{"compound": "N on Si's site with added H near the interface of SiO2 on Si0.75Ge0.25(001) strained to Si", "system": "in the Si0.75Ge0.25, 8.1 Å away from interface 1", "method": "r2SCAN", "remark": "one site in one model; one charge is only metastable; the passivant doesn't stay bonded at the defect; the same calculation in HSE06 missed its lab check", "thermodynamic charge-state transition energy (+1/0) from the valence band top of Si0.75Ge0.25 [eV]": -0.58}